Simulation summary

| Crystal | Space group | experiment | Functional | Density [g/cm³] | Mean distance to the nearest neighbour [Å] |
|---|---|---|---|---|---|
| lithium gallium disulfide | Pmn21, no. 31 | LiGaS2 (Pna21): density = 2.94 g/cm³ (calculated X-ray density) | GGA-PBEsol | 2.883 | 2.261 |